Calculated properties

MACE-MPA-0 (machine-learned potential) gives orthorhombic NiBiTe in Pmn21, #31 a softest optical mode frequency at q = 0 (negative if unstable) of 58.56 cm^-1.
DFT (PBEsol) gives rhombohedral Nb7Rh6 in R-3m, #166 a softest optical mode frequency at q = 0 (negative if unstable) of 66.26 cm^-1.
DFT (PBEsol) predicts that rhombohedral NiAgCu2 in R-3m, #166 has a softest optical mode frequency at q = 0 (negative if unstable) of 66.31 cm^-1.
DFT (PBEsol) gives CoPt3Ni2 in C2/m a softest optical mode frequency at q = 0 (negative if unstable) of 57.59 cm^-1.
PET-OMat-S (machine-learned potential) gives trigonal HfZr3Sb2P2 in P3m1, #156 a softest optical mode frequency at q = 0 (negative if unstable) of 83.34 cm^-1.
MACE-MPA-0 (machine-learned potential) predicts that monoclinic Sc2V3O8 in C2/m, #12 has a softest optical mode frequency at q = 0 (negative if unstable) of -209.4 cm^-1.
DFT (PBEsol) predicts that monoclinic Hf2Ta3Si4 in P21/c, #14 has a softest optical mode frequency at q = 0 (negative if unstable) of 100.2 cm^-1.
MACE-MPA-0 (machine-learned potential) gives tetragonal Mg4La3 in I4/mmm, #139 a softest optical mode frequency at q = 0 (negative if unstable) of 42.93 cm^-1.